Computed values

Crystal; Space group; Case; Functional; Remark; Result
Ag6ZnIn2(130); Cmcm; -; DFT (r2SCAN); -; surface energy γ 0.82 J m-2
Sc3SnN2; P6_3/mmc; -; Ziman's formula (on r²SCAN's electron-phonon coupling, with PBEsol's spin-orbit correction); -; temperature coefficient of resistivity (TCR) due to electron-phonon scattering at room temperature 0.420 % per K
MgCdTe2; P-4m2; -; r²SCAN+rVV10; -; E_f -0.77 eV atom⁻¹
STGS (Sr3Ga3TaSi2O14); P321; temperature: 300; Boltzmann equation in the hybrid HSE06; -; "average lattice thermal conductivity at room temperature from the Boltzmann transport equation (HSE06) 1.49 W/m·K; min. principal κL (300 K, BTE, HSE06) 1.23 W/m·K; max-to-min anisotropy ratio of the phonon thermal conductivity at room temperature from HSE06 BTE calculations 1.63; mode-averaged relative phonon linewidth ⟨Γ/ω⟩ (HSE06 + BTE, 300 K) 3.14 %; coherence fraction κC/κL at room temperature (HSE06, BTE) 31.31 %"
Sr2Ca2Sb2O; I4/mmm; -; DD-r²SCANH with spin-orbit coupling; -; theoretical band gap 1.60 eV
Zn3BeO4; I-42m; -; DFT (r2SCAN); -; "phononic thermal conductivity κph parallel to the crystallographic a axis at room temperature from the BTE at the r2SCAN level 23.79 W/m·K; lattice thermal cond. κ_latt ∥ b (T = 300 K, r2SCAN, Boltzmann eq.) 23.79 W/m·K; r2SCAN BTE lattice thermal conductivity along c at room temperature 21.60 W/m·K; r2SCAN BTE mean free path Λ50 at 50% thermal conductivity accumulation at room temperature 118.5 nm; κL (avg., isotopically pure, 300 K, r2SCAN-BTE) 24.84 W/m·K; four-phonon contribution to the total scattering rate of heat-carrying phonons at room temperature (BTE, r2SCAN) 6.0 %"
boron subarsenide (B6As); R-3m; temperature: 300, mass of: As, mass: 300.0; Boltzmann equation in r²SCAN, with As's mass set to 300; -; "directionally averaged κL at room temperature from the r2SCAN phonon BTE with one element's mass altered 101.77 W/m·K; maximum directional κL at room temperature from the r2SCAN phonon Boltzmann transport equation with one element's mass modified 106.71 W/m·K; minimum over directions of the lattice thermal conductivity κl at room temperature from r2SCAN Boltzmann transport with mass substitution on one element 91.88 W/m·K; ratio of maximum to minimum directional lattice thermal conductivity at room temperature from the Boltzmann transport equation with r2SCAN and an altered atomic mass for one element 1.16; isotopically pure average lattice thermal conductivity at room temperature (r2SCAN, BTE, one element's mass changed) 111.98 W/m·K; mean phonon Γ/ω at room temperature (r2SCAN BTE, atomic mass of one species altered) 0.23 %"
NiTeO4; P2_1/c; temperature: 300, mass of: Te, mass: 184.0; Boltzmann equation in r²SCAN+U, with Te's mass set to 184; -; "r2SCAN+U BTE mode-averaged phonon linewidth normalized by frequency at room temperature with mass substitution on one element 0.91 %; relative coherence contribution to the lattice thermal conductivity at room temperature (BTE, r2SCAN+U, mass of one element modified) 1.03 %; 4ph share of the total scattering rate of heat-carrying phonons at room temperature (r2SCAN+U phonon BTE, mass substitution on one element) 3.6 %; Λ50 at room temperature (phonon BTE, r2SCAN+U, mass of one element changed) 65.0 nm"
Sc5SiTe5; C2/m; -; Ziman's formula (on r²SCAN's electron-phonon coupling, with PBEsol's spin-orbit correction); -; (1/ρ)(dρ/dT) of the phonon-limited resistivity at room temperature in r2SCAN with any SOC correction 0.369 % per K
GdInO3; P63cm; -; DFT (r2SCAN); the magnetic order is undecided; magnetic moment 0.47 μB per atom
Ge2Te3; P-31m; -; r²SCAN+U+rVV10; without scattering by electrons; "BTE-calculated LTC along the a axis at room temperature using r2SCAN+U 2.40 W/m·K; κ_lat,b (300 K, BTE, r²SCAN+U) 2.40 W/m·K; c-axis lattice thermal conductivity at room temperature from the Boltzmann transport equation with r2SCAN+U 0.95 W/m·K; r2SCAN+U BTE mean phonon thermal conductivity at room temperature neglecting phonon-isotope scattering 1.93 W/m·K; largest eigenvalue of κ_lat (r2SCAN+U, phonon BTE, T = 300 K) 2.40 W/m·K"
Sc2WC2; C2/m; -; DFT (PBEsol); -; "shear modulus G 100 GPa; modulus of elasticity in tension 248 GPa"
CsPaO3; Pm-3m; -; DFT (r2SCAN); -; electronic part of the relative permittivity at the r²SCAN level 4.59
Ca5Ge2N6; C2/c; -; DFT (r2SCAN); -; compression modulus 90 GPa
Na2Ge2S5; Cmcm; -; r²SCAN+rVV10; -; magnetic moment 0.00 μB per atom
CsTlCaO3; C2/c; -; DFT (r2SCAN); -; theoretical smallest direct band-gap energy Eg,dir 1.76 eV
Sc2O; Fd-3m; -; DFT (r2SCAN); -; magnetic moment 0.00 μB per atom
calcium orthostannate (Ca2SnO4); Pbam; -; G0W0@r²SCAN, before the exciton; -; theoretical G0W0 band gap without excitonic effects 5.18 eV
MgCdZn2O4; I-42m; temperature: 300; Boltzmann equation in the hybrid HSE06; -; "average lattice thermal conductivity at room temperature from the Boltzmann transport equation (HSE06) 17.44 W/m·K; min. principal κL (300 K, BTE, HSE06) 14.90 W/m·K; max-to-min anisotropy ratio of the phonon thermal conductivity at room temperature from HSE06 BTE calculations 1.26; mode-averaged relative phonon linewidth ⟨Γ/ω⟩ (HSE06 + BTE, 300 K) 1.10 %"
Na2Ca2Ta3O10; I4/mmm; -; DFT (r2SCAN); -; magnetic moment 0.00 μB per atom
monoclinic wolframite scandium niobate; -; -; hybrid DFT (HSE06); -; magnetic moment 0.00 μB per atom
Ag2MgGeSe4; I-4; -; r²SCANh, of the electrons alone, at long wavelengths; -; "double refraction 0.033; refraction index 2.525"
NaAcS2; R-3m; temperature: 300; Boltzmann equation in r²SCAN; -; "BTE-calculated mean phonon thermal conductivity κph at room temperature using the r²SCAN functional 2.03 W/m·K; smallest principal value of the lattice thermal conductivity tensor at room temperature from the Boltzmann transport equation with r²SCAN 1.14 W/m·K; max/min LTC anisotropy at room temperature (DFT-r2SCAN + BTE) 2.17; mean relative phonon linewidth at room temperature (r2SCAN) 4.5 %; proportion of κL due to wave-like phonon tunnelling at room temperature (Boltzmann equation, r2SCAN) 4.04 %"
mcbirneyite (copper(II) orthovanadate); -; -; Boltzmann equation in the hybrid HSE06; without scattering by spins; "max-to-min anisotropy ratio of the phonon thermal conductivity at room temperature from HSE06 BTE calculations 5.26; min. principal κL (300 K, BTE, HSE06) 2.10 W/m·K; directionally averaged HSE06 κL at room temperature 6.57 W/m·K"